Computed values

## weberite-type Na2Te2O7
r2SCAN results
density: 5.01 g/cm³
energy above competing phases: -51 meV/atom
cohesive energy: 3.80 eV/atom

## LiVO(P2O7) (#14)
r2SCAN results
density: 2.63 g/cm³
energy above competing phases: 40 meV/atom
cohesive energy: 5.38 eV/atom

## PaOI3 (#12)
r2SCAN+rVV10 results
density: 5.99 g/cm³
energy above competing phases: -28 meV/atom
cohesive energy: 4.71 eV/atom

## Cs4NbSbS3 (#160)
r2SCAN+rVV10 results
density: 3.88 g/cm³
energy above competing phases: 120 meV/atom
cohesive energy: 3.54 eV/atom

## Ag4Cd2Al3 (#194)
r2SCAN results
density: 7.81 g/cm³
energy above competing phases: 23 meV/atom
cohesive energy: 2.74 eV/atom
states at Fermi level: 0.19 per eV per atom

## DyYF6 (#150)
HSE06 results
density: 6.59 g/cm³
energy above competing phases: 38 meV/atom

## Sc2VRe3 (#166)
r2SCAN results
density: 11.46 g/cm³
energy above competing phases: -7 meV/atom
cohesive energy: 6.24 eV/atom
states at Fermi level: 0.58 per eV per atom

## Tl2Se (#194)
r2SCAN+rVV10 results
density: 8.46 g/cm³
energy above competing phases: 17 meV/atom
cohesive energy: 2.88 eV/atom
states at Fermi level: 0.04 per eV per atom
experiment: Tl2Se (phase not stated): cohesive energy 2.37 eV per atom (heats of formation); Tl2Se (tetragonal, P4/n): density 9.05 g/cm³

## GaAsO4 (#14)
r2SCAN+rVV10 results
density: 4.90 g/cm³
energy above competing phases: 30 meV/atom
cohesive energy: 4.59 eV/atom
experiment: GaAsO4 (hexagonal, P3121): density 4.2 g/cm³

## CsKSn2O3 (#155)
r2SCAN results
density: 4.43 g/cm³
cohesive energy: 3.91 eV/atom

## Mg2V4B10F (#12)
r2SCAN results
density: 4.23 g/cm³
energy above competing phases: 109 meV/atom
cohesive energy: 5.81 eV/atom
states at Fermi level: 0.32 per eV per atom

## CsMgBi (#194)
r2SCAN+rVV10 results
density: 4.78 g/cm³
energy above competing phases: 133 meV/atom
cohesive energy: 2.22 eV/atom

## Sc4Zr2Cu8Be12Zn3 (#12)
r2SCAN results
density: 5.40 g/cm³
energy above competing phases: 23 meV/atom
cohesive energy: 4.00 eV/atom
states at Fermi level: 0.31 per eV per atom

## CsMgScS3 (#63)
r2SCAN+rVV10 results
density: 3.20 g/cm³
energy above competing phases: 36 meV/atom
cohesive energy: 4.54 eV/atom

## Y4Cd3F18 (#217)
r2SCAN results
density: 5.64 g/cm³
energy above competing phases: 62 meV/atom

## SmTcGe (#129)
r2SCAN results
density: 8.71 g/cm³
states at Fermi level: 0.815 per eV per atom

## Ba3AgCdS3F3 (Pmmn)
r2SCAN results
density: 5.26 g/cm³
energy above competing phases: 12 meV/atom
cohesive energy: 4.51 eV/atom

## Lu2Co3CuB4 (P-4m2)
r2SCAN results
density: 9.64 g/cm³
cohesive energy: 5.57 eV/atom
states at Fermi level: 0.393 per eV per atom

## Na2Sn2O3 (#199)
r2SCAN+rVV10 results
density: 4.89 g/cm³
cohesive energy: 4.09 eV/atom

## LaCeO2 (#12)
r2SCAN results
density: 6.55 g/cm³
cohesive energy: 6.37 eV/atom
states at Fermi level: 0.765 per eV per atom

## Hf7TeO16 (#1)
r2SCAN results
density: 9.58 g/cm³
energy above competing phases: 37 meV/atom
cohesive energy: 7.27 eV/atom

## marcasite FeS2 (#58)
r2SCAN results
density: 4.93 g/cm³
energy above competing phases: -91 meV/atom
cohesive energy: 4.03 eV/atom
experiment: density 4.85 g/cm³ (marcasite), cohesive energy 3.92 eV per atom (marcasite)

## KPtVO4 (#12)
r2SCAN+rVV10 results
density: 5.19 g/cm³
energy above competing phases: 79 meV/atom
cohesive energy: 5.24 eV/atom

## Ni7Pt4Te (I4/mmm)
r2SCAN results
density: 12.71 g/cm³
energy above competing phases: 32 meV/atom
cohesive energy: 4.91 eV/atom
states at Fermi level: 0.87 per eV per atom

## Cu2Si2O5 (#24)
r2SCAN+U+rVV10 results
density: 3.14 g/cm³

## NbO(PO4) (#36)
r2SCAN results
density: 3.25 g/cm³
cohesive energy: 6.13 eV/atom

## MgAl2GeAs4 (I-4)
r2SCAN+rVV10 results
density: 3.98 g/cm³
energy above competing phases: 34 meV/atom
cohesive energy: 3.65 eV/atom

## W3Mo3C4 (#185), no spin
r2SCAN results
density: 12.56 g/cm³
cohesive energy: 7.06 eV/atom
states at Fermi level: 0.547 per eV per atom

## Fe2Sb (#164)
r2SCAN results
density: 8.15 g/cm³
energy above competing phases: 87 meV/atom
cohesive energy: 3.87 eV/atom
states at Fermi level: 0.40 per eV per atom

## Sc3Hf11C13 (#10)
r2SCAN results
density: 10.53 g/cm³
energy above competing phases: 8 meV/atom
cohesive energy: 7.70 eV/atom
states at Fermi level: 0.18 per eV per atom

## rock-salt MnO (Fm-3m)
r2SCAN results
density: 5.48 g/cm³
energy above competing phases: 37 meV/atom
cohesive energy: 4.90 eV/atom
experiment: density 5.37 g/cm³ (cubic, 298 K), cohesive energy 219 kcal/mol (six-coordinate structure)

## Zr5Cu16Zn3 (#215)
r2SCAN results
density: 8.24 g/cm³
energy above competing phases: 60 meV/atom
cohesive energy: 4.10 eV/atom
states at Fermi level: 0.53 per eV per atom